Calculated properties

| crystal | symmetry | case | theory | remark | result |
|---|---|---|---|---|---|
| monoclinic Al4SiO8 | C2/m | - | r2SCAN | - | energy of formation -3.19 eV per atom |
| tetragonal KPo4Te3 | P4/mmm | - | r2SCAN+rVV10 | - | volume 35.6 Å³ per atom |
| rhombohedral Na2TiMoO6 | R3 | - | a switching path (energies and Berry phases in r2SCAN+U) | - | ideal switching field 4.7 MV/cm |
| rhombohedral SiBO3 | R3 | - | r2SCAN | - | volume 13.2 Å³ per atom |
| ZrCoGe | Pnma | (201) surface | r2SCAN | - | surface energy 2.01 J/m² |
| monoclinic Ba8Rh2Pt | C2/m | - | r2SCAN+rVV10 | - | density 4.89 g/cm³; energy above competing phases 40 meV/atom; cohesive energy 3.52 eV/atom; states at Fermi level 0.68 per eV per atom |
| rhombohedral NiSi(BO3)2 | R-3 | - | r2SCAN+U | the magnetic order is undecided | net moment 0.20 μB per atom |
| hexagonal ScCrS3 | P6322 | - | r2SCAN | - | largest atomic moment 2.60 μB; magnetisation 0.00 T; lead of parallel spins over the best other order -105 meV per magnetic atom |
| Zn2Ni3O8 | P63mc | - | r2SCAN+U+rVV10 | - | shear modulus 68 GPa; Young's modulus 182 GPa |
| α-V2O5 | Pmmn | wavelength: 248, thickness: 2000, diameter: 80, bias: 5, gap: HSE06, bands: semilocal | HSE06, without spin-orbit coupling | - | theoretical band gap in the photodiode 3.26 eV |
| CuAl3As2Te2 | P-4m2 | - | r2SCAN | - | energy of formation -0.51 eV per atom |
| Be7SiN6 | Pmm2 | (010) surface | r2SCAN | - | ionization potential 5.67 eV |
| tetragonal Cs3Rb5(SH)4I4 | P4 | - | r2SCAN+rVV10 | - | largest acousto-optic figure of merit for longitudinal sound 27.70 10⁻¹⁵ s³/kg; largest Brillouin figure n⁷p²/ρv 257.1 10⁻⁹ m² s/kg; change of the mean refractive index with pressure 36.84 10⁻³ per GPa; largest stress-optic coefficient 9.90 per TPa |
| Li4CuZnSi2 | P-4m2 | - | PBEsol | - | volume 12.6 Å³ per atom |
| monoclinic La2InGaO6 | P21/c | wavelength: 193, thickness: 2000, diameter: 50, bias: 3, gap: HSE06, bands: semilocal | a photodiode's simulation (drift-diffusion, with HSE06's gap and AMSET on r2SCAN's bands) | - | photodiode bandwidth 3.98 GHz; quantum efficiency at 193 nm 100 %; bandwidth-efficiency product 3.98 GHz; saturation current density 611.6 A/cm² |
| rhombohedral NaCu3O2 | R-3m | - | r2SCAN+U | - | net moment 0.00 μB per atom |